Computed values

wurtzite aluminium nitride in #186, complex of a Ca atom occupying an Al lattice site and a Ga atom occupying an Al lattice site, charge +1, spin 1, about C1 symmetry, nucleus: N with 2 Al at 1.90 to 1.93 Å, 1 Ga at 1.95 Å and 1 Ca at 2.22 Å, with the most spin by HSE → ¹⁴N Fermi contact hyperfine constant 12.1 MHz, ¹⁴N anisotropic hyperfine constant b (A∥ = a + 2b) 18.0 MHz, quadrupolar coupling constant C_Q for nitrogen-14 4.90 MHz, electric field gradient asymmetry parameter 0.22, local spin population from Voronoi analysis 0.758 electrons, l = 0 projected spin population in the atom's PAW sphere 0.018 electrons